First-principles data

TaGeW2Si2 [Amm2, #38], external pressure of 20 GPa | TM | DOS within ~0.2 eV of E_F: 0.535 states/eV per atom
InB3N3P [Amm2], at 6 GPa | DFT-r2SCAN | DOS within ~0.2 eV of E_F: 0.316 states/eV per atom
RhPt8 [I4/mmm, #139], ε_[001] = -0.75%, uniaxial | r2SCAN+SOC | DOS within ~0.2 eV of E_F: 1.647 states/eV per atom | energy difference ΔE with respect to the unstrained lattice: 0.352 meV atom⁻¹ | σ (uniaxial, tension positive): -1.136 GPa
Ag3Pd2Sn [C2, #5], external pressure of 2.5 GPa | TM | DOS within ~0.2 eV of E_F: 0.344 states/eV per atom
Ti5MnRh4 [P4/mmm, #123] | r2SCAN+rVV10 | DOS within ~0.2 eV of E_F: 0.660 states/eV per atom
Y4As3 [R-3m, #166], external pressure of 4 GPa | optPBE-vdW | DOS within ~0.2 eV of E_F: 0.395 states/eV per atom
Ta7W [C2/m, #12], +6.75% [010]/[001] shear strain | optB88-vdW | DOS within ~0.2 eV of E_F: 1.156 states/eV per atom
Hf6ScGaN [P3m1] | DFT-HSE06 | DOS within ~0.2 eV of E_F: 0.587 states/eV per atom